pristine TiN(100) against an amorphous SiO2 surface carrying 4.1 OH groups per nm², initial uptake of HfCl4 after the inhibitor (dimethylamino)trimethylsilane (100 Pa; a full layer wherever it stays), precursor partial pressure 10 Pa | transition-state theory on r2SCAN+rVV10 (no better than guessing on published processes) (remark: this method missed its lab check on sticking probabilities; first steps on ideal surfaces, not a film's selectivity; one patch of a glass that a learned potential made; the slab has a lower form; this approach missed its lab check on selectivity; uptake on SiO2 may be too high; uptake on TiN(100) may be too high) | log₁₀ of the uptake selectivity ratio, TiN(100) over SiO2, at 150 °C: 13.7 | log₁₀ of the uptake selectivity ratio, TiN(100) over SiO2, at 250 °C: 12.0